Calculated properties

Within r²SCAN, Mn2 Pb1 Rh1 in I-4m2, No. 119 is found to have a net spin moment of 0.0 Bohr magnetons per atom.
Hf2 O1 in Pnnm, No. 58 was studied in r²SCAN, where its volume equals 15 Å³/atom.
the Ag2 Cd1 O4 Si1(101) surface in I-4, No. 82 was studied in r²SCAN (remark: may be polar), where its E_surf equals 0.7 J/m².
Mo5 Nb6 Rh1 in Immm, No. 71 (u: 2.5, j: 0.51, double counting: fixed, kelvin: 600) was studied in PBEsol+DMFT at 600 K with U = 2.5 eV, J = 0.51 eV and a fixed double counting, paramagnetic, where its DMFT gap in the paramagnetic phase equals 0.0 eV, its correlation-induced mass enhancement calculated with DMFT equals 1.10, its Sommerfeld parameter γ per f.u. in dynamical mean-field theory (DMFT) equals 17.0 mJ/(mol K²), its largest persistent on-site moment along one axis in the paramagnetic DMFT solution equals 0.10 μ_B and its largest DMFT instantaneous on-site magnetic moment (z component) equals 1.73 μ_B.
Within LDA against the same structure relaxed again, rocksalt HfN in Fm-3m, No. 225 (compare: structure) is found to have a LDA energy relative to the lower-energy structure reported for its trial of 16 meV/atom.
Cd4 Mn1 Te5 in I-4m2, No. 119 was studied in r2SCAN+rVV10, where its mass per unit volume equals 5.61 g cm⁻³, its E_hull (compound itself excluded from the hull) equals 6 meV/atom and its E_coh equals 2.65 eV atom⁻¹.
Ba1 Mg3 O12 Si4 in C2, No. 5 was studied in HSE, where its theoretical band gap equals 6.3 eV.
half-Heusler CaAuBi was studied in r²SCAN, where its mean linear thermal expansion coefficient at 300 K within the full quasi-harmonic approximation (r2SCAN) equals 18.4 ppm/°C and its absolute ratio of negative- to positive-Grüneisen mode contributions to thermal expansion at 300 K, calculated with r²SCAN equals 0.00 %.
Within the RPA on formation and cohesion (on r2SCAN's orbitals), Ba1 Sn3 in I4/mmm, No. 139 is found to have a cohesive energy E_coh from ACFDT-RPA of 3.44 eV atom⁻¹.
Within r2SCAN+rVV10, I1 Sb1 in C2/m, No. 12 is found to have a mass per unit volume of 5.40 g cm⁻³, an E_hull (compound itself excluded from the hull) of 29 meV/atom and an E_coh of 2.34 eV atom⁻¹.
Within r2SCAN+rVV10, Mn3 Nb2 Os1 in P63/mmc, No. 194 is found to have a volume of 14 Å³/atom.
B4 Fe4 Pr1 in P42/n, No. 86 was studied in r²SCAN, where its modulus of elasticity in shear equals 111 GPa and its Young's modulus equals 269 GPa.